Computed values

Cd₂Sn₂AsP₃ (C2, No. 5)
functional: DFT-HSE06
calculated minimum direct energy gap: 0.97 eV

AgMg₂F₅ (Cmcm, No. 63)
functional: DFT-r2SCAN
largest eigenvalue of κ_lat (r2SCAN, phonon BTE, T = 300 K): 4.47 W/mK

LaCd9Al2 (I41/amd)
functional: DFT-r2SCAN
average volume per atom: 21.9 A^3/atom

Pb₂OSe (P4/nmm, No. 129)
functional: DFT-r2SCAN
average volume per atom: 26.9 A^3/atom

InGa₂N₃ (Cmc2₁, No. 36)
functional: DFT-r2SCAN
phononic thermal conductivity κph parallel to the crystallographic a axis at 300 K from the BTE at the r2SCAN level: 62.56 W/mK
κ_lat,b (300 K, BTE, r2SCAN): 66.90 W/mK
phonon thermal conductivity along the c axis at 300 K from r2SCAN Boltzmann transport calculations: 68.89 W/mK
r2SCAN BTE mean free path Λ50 at 50% thermal conductivity accumulation at 300 K: 435.9 nm
average lattice thermal conductivity κL at 300 K without isotope scattering (Boltzmann transport equation, r2SCAN): 69.94 W/mK
proportion of heat-carrying phonon scattering due to four-phonon interactions in an r2SCAN BTE calculation at 300 K: 4.0 %

K₄RuO₅ (C2, No. 5), (110) facet
functional: DFT-r2SCAN
remark: may be polar
surface energy per unit area: 0.32 J/m2

GeTe2 (R-3m)
functional: Meep, on r2SCAN
WGP extinction ratio at 365 nm: 31.7 dB
transmission of the wire grid at 365 nm: 65 %

chalcopyrite BeSiAs₂
functional: HSE06, on the structure from r2SCAN+rVV10, of the electrons alone, at long wavelengths
n_HSE06: 3.048
HSE06 birefringence: 0.013

MnP-type zirconium monotelluride, (111) facet
functional: DFT-r2SCAN
surface energy per unit area: 0.92 J/m2

Mg₂CdZnSe₄ (I4̄2m, No. 121), (102) facet
functional: r2SCAN+rVV10
valence band maximum below the vacuum level: 6.24 eV

BaAu₃Bi₃ (Pmmn, No. 59)
functional: DFT-r2SCAN
ΔEf: -0.37 eV/atom

La₄Co₂Sn₅ (C2/m, No. 12), (201̄) facet
functional: DFT-r2SCAN
surface energy per unit area: 0.82 J/m2

GaAl₂N₃ (Cmc2₁, No. 36)
functional: a calculation of effective masses (r2SCAN on HSE06's structure, without spin-orbit coupling)
energy separation to the next band at the valence band maximum: 0.11 eV

β-Ti3Au (Pm-3n)
functional: r2SCAN+rVV10
modulus of rigidity (G): 79 GPa
Young's modulus: 202 GPa

InHf₃N₂ (P6₃/mmc, No. 194), (101̄0) facet
functional: DFT-r2SCAN
surface energy per unit area: 1.67 J/m2

CaMg5Bi4 (P-3m1)
functional: DFT-HSE06
remark: without spin-orbit coupling
calculated bandgap: 0.52 eV